Computed values

Crystal & Symmetry & System & Functional & Remark & Result \\
\hline
rutile TiO$_2$ & P4$_2$/mnm & under uniaxial strain of +2% in the [001] direction & rSCAN & - & elastic strain energy 4.878 meV per atom; longitudinal stress in uniaxial tension (+) or compression (−) 7.622 GPa \\
monoclinic VTiTa$_2$C$_4$ & C2/m & under uniaxial strain of +1.2% in the [010] direction & PBEsol & - & mean atomic volume 10.3 Å^3/atom \\
monoclinic SnGe$_4$Te$_5$ & Cm & +2.4% biaxial strain parallel to (001) & r2SCAN & doubtful & CBM effective mass 0.20 mₑ \\
trigonal SnVS$_2$Se$_2$ & P3m1 & -0.8% biaxial strain parallel to (0001) & PBE+D3(BJ) & - & mean atomic volume 20.9 Å^3/atom \\
Ga3AlN4 & Pm & - & GLLB-SC & - & CBM effective mass 0.22 mₑ \\
cubic K$_2$SeBr$_6$ & Fm$\bar{3}$m & under uniaxial strain of +2% in the [111] direction, other dimensions fixed & MACE-MPA-0+D3(BJ) (machine-learned potential) & - & elastic strain energy 1.223 meV per atom; longitudinal stress in uniaxial tension (+) or compression (−) 0.581 GPa \\
trigonal MoWS$_4$ & P$\bar{3}$m1 & -3% biaxial strain parallel to (0001) & GFN1-xTB (tight binding) & doubtful: it relaxed to a cell whose proportions differ from the given one's by over 8% & elastic strain energy 21.99 meV per atom; average in-plane stress (σ$_{xx}$ + σ$_{yy}$)/2 (tensile > 0) -7.159 GPa \\
LiAuAgAl & F-43m & - & WC & - & density of states N(E) averaged over approximately E$_F$ ± 0.2 eV 0.264 states/eV per atom; Fermi-surface average of v$_F$ 12.14 10⁵ m/s \\